Simulation summary

Crystal & Symmetry & Method & Result \\
\hline
orthorhombic V6Ru5Pt & Immm, no. 71 & r2SCAN & energy above the convex hull 84 meV/atom; E_coh 5.74 eV per atom; DOS(E_F) 0.98 per eV per atom; bare Sommerfeld coefficient 27.6 mJ/(mol K²); theoretical density 10.17 g/cm3; formation energy E_f calculated with spin–orbit coupling (SOC) -0.302 eV per atom \\
tetragonal Ti4WMn5 & P4/mmm, no. 123 & r2SCAN & energy above the convex hull 34 meV/atom \\